We ran rev-vdW-DF2 on GeP2O6F2 (space group P-3) and found that its electron effective mass m* is 0.77 m_0. We ran PBEsol+D3 on In2Se3S2 (space group Cm) and found that its electron effective mass m* is 0.24 m_0. When AlGaTe2 (space group Cm) (-1.5% biaxial strain in the (001) plane) is calculated with HSE06+D3 (remark: doubtful), the electron effective mass m* is 0.27 m_0. When C2H6Br5SeTa (space group Cmc21) (+0.8% biaxial strain in the (100) plane) is calculated with HSE06+D3(BJ) (remark: doubtful), the electron effective mass m* is 3.37 m_0. We ran HSE06+D3 on C13H16Ru (space group P212121) (at 4 GPa) and found that its electron effective mass m* is 3.38 m_0. When As2S2Se (space group R3m) is calculated with vdW-DF, the electron effective mass m* is 0.18 m_0. We ran HSE06 hybrid DFT on In2B3N5 (space group I-4m2) (at 4 GPa) and found that its electron effective mass m* is 0.31 m_0. We ran r2SCAN meta-GGA on BiCd2Mg2Cs4Sb3 (space group Fmm2) (at 1.5 GPa) and found that its electron effective mass m* is 0.20 m_0. We ran GGA-PBEsol on ordered CuAlS0.5Se1.5 (space group P1) and found that its electron effective mass m* is 0.14 m_0. When ordered AlI0.5Br0.5 (space group C2/m) is calculated with vdW-DF-C09, the electron effective mass m* is 0.56 m_0. We ran r²SCAN+D3(BJ) on C4H9NO4S (space group Pc) and found that its electron effective mass m* is 2.45 m_0. When Ti3Sr2BaO9 (space group P-3m1) (+2.4% biaxial strain in the (0001) plane) is calculated with GGA-PBEsol, the electron effective mass m* is 0.56 m_0. We ran r2SCAN meta-GGA on NiRb2Br5 (space group I4mm) and found that its electron effective mass m* is 2.10 m_0. When Zn3Mg4O7 (space group R3m) (-4.5% biaxial strain in the (11-20) plane) is calculated with r2SCAN meta-GGA, the electron effective mass m* is 0.39 m_0. When ordered K0.5Li0.5NbS3 (space group R3) (+1% biaxial strain in the (10-10) plane) is calculated with r2SCAN meta-GGA (remark: doubtful), the electron effective mass m* is 1.23 m_0. When C2H4N2Se2 (space group P21/c) is calculated with HSE06+D3, the electron effective mass m* is 1.04 m_0.